Compound & System & Functional & Remark & Reaction energy with each species adsorbed separately [eV] \\
\hline
BHN(CH3)2* → N(CH3)2* + BH* on Mo(111) & - & rev-vdW-DF2 & not checked against measurements & 0.09 \\
the reaction acac* → CH3C(O)CHC(CH2)O* + H* on Ru(10-15) & acac: acetylacetonate & RPBE//rev-vdW-DF2 & not checked against measurements & 0.14 \\